First-principles data

Formula; Space group; Case; Theory; Remark; Result
W; Im-3m, no. 229; W-site In impurity at the screw dislocation (b = 1/2⟨111⟩), Burgers vector 1/2⟨111⟩, line along ⟨111⟩, one defect per 8.2 Å of line; PBEsol; -; "distance from In to its nearest atom (at the core) 2.72 Å; Löwdin charge of In (at the core) -0.76 e; distance of its best site from the core's centre 1.5 Å; excess Voronoi volume of its best site in the clean core 3.4 %"
Si; Fd-3m, no. 227; substitutional In on the Si site at the 90° Shockley partial dislocation, Burgers vector 1/6⟨112⟩, line along ⟨110⟩, glide plane (111), core structure: glide set, with the double-period reconstruction, one defect per 15.4 Å of line; r²SCAN; -; "distance from In to its nearest atom (at the core, charge -1) 2.55 Å; Löwdin charge of In (at the core, charge -1) -0.06 e; distance of its best site from the core's centre (charge -1) 4.1 Å; excess Voronoi volume of its best site in the clean core (charge -1) 6.6 %"
an extra In atom in amorphous Ta2O5; -; charge +1, mean over cells' lowest sites; r²SCAN; "this method missed its lab check; a learned potential made the glass"; distance from In to its nearest atom 2.36 Å
Mo; Im-3m, no. 229; Mo-site In impurity at the screw dislocation (b = 1/2⟨111⟩), Burgers vector 1/2⟨111⟩, line along ⟨111⟩, one defect per 8.1 Å of line; PBEsol; -; "distance from In to its nearest atom (in the bulk) 2.77 Å; Löwdin charge of In (in the bulk) -0.80 e"
Cu; Fm-3m, no. 225; substitutional In (Cu site) at the 1/2⟨110⟩ dislocation of edge character, Burgers vector 1/2⟨110⟩, line along ⟨112⟩, glide plane (111), one defect per 8.7 Å of line; PBEsol; -; "distance from In to its nearest atom (in the bulk) 2.6 Å; Löwdin charge of In (in the bulk) -1.47 e"
Co; P6_3/mmc, no. 194; In_Co at a basal <a>-type edge dislocation, Burgers vector 1/3⟨11-20⟩, line along ⟨1-100⟩, glide plane (0001), one defect per 8.7 Å of line; RPBE; -; "distance from In to its nearest atom (in the bulk) 2.61 Å; Löwdin charge of In (in the bulk) -1.11 e; Hirshfeld moment of In (in the bulk) 0.11 μB"
AlN; P63mc; In on Al's site at the threading edge (a-type) dislocation, Burgers vector 1/3⟨11-20⟩, line along [0001], glide plane (1-100), core structure: 4 ring, one defect per 10.0 Å of line; r²SCAN; -; "distance from In to its nearest atom (in the bulk, charge 0) 2.09 Å; Löwdin charge of In (in the bulk, charge 0) 0.98 e; relaxation volume (in the bulk, charge 0) 8.9 Å³"
Ru; P6_3/mmc, no. 194; In_Ru at a basal <a>-type edge dislocation, Burgers vector 1/3⟨11-20⟩, line along ⟨1-100⟩, glide plane (0001), one defect per 9.3 Å of line; PBEsol; -; "distance from In to its nearest atom (at the core) 2.59 Å; Löwdin charge of In (at the core) -0.68 e; distance of its best site from the core's centre 1.8 Å; excess Voronoi volume of its best site in the clean core 8.9 %"
interstitial In atom in amorphous SiOC with 9% C and no H; -; charge 0, mean over cells' lowest sites; r²SCAN; "this method missed its lab check; the glass is a bond-switching model; charge or spin leaves the guest in some cells"; distance from In to its nearest atom 2.31 Å
interstitial In in amorphous Al2O3; -; charge 0, mean over cells' lowest sites; r²SCAN; "this method missed its lab check; a learned potential made the glass"; distance from In to its nearest atom 2.37 Å
an extra In atom in fluorosilicate glass (SiOF) with 7% F; -; charge +1, mean over cells' lowest sites; r²SCAN; "this method missed its lab check; the glass is a bond-switching model"; distance from In to its nearest atom 2.73 Å
an extra In atom in hydrogenated amorphous silicon, with 10% H; -; charge +3, mean over cells' lowest sites; r²SCAN; "this method missed its lab check; a learned potential made the glass; charge or spin leaves the guest in some cells"; distance from In to its nearest atom 2.67 Å